DFT results

transition-state theory on HSE06-D3(BJ)//r2SCAN+rVV10 gives the reaction O-InEt2* + H2O → O-InEt(OH)* + C2H6 (co-reactant's ligand exchange; following O-H* + InEt3 → O-InEt2* + C2H6; the grafted In is bonded to one O and one OH of the surface) on OH-terminated α-cristobalite SiO2(101) with 4.9 OH nm⁻² as single silanols (periodic cell with a 1.63 nm² cross section) (remark: r2SCAN+rVV10 missed its lab check on barriers) a log10 reaction rate (s⁻¹ per free site, from the gas, 1 Torr, 100 °C) of -2.7, a log10 reaction rate (s⁻¹ per free site, from the gas, 1 Torr, 200 °C) of -1.7, a log10 reaction rate (s⁻¹ per free site, from the gas, 1 Torr, 300 °C) of -1.0, a log10 reaction rate (s⁻¹ per free site, from the gas, 1 Torr, 400 °C) of -0.6, a common logarithm of the rate coefficient in s⁻¹ for reaction from the adsorbed state at T = 100 °C of -2.0 and a common logarithm of the rate coefficient in s⁻¹ for reaction from the adsorbed state at T = 200 °C of 1.0.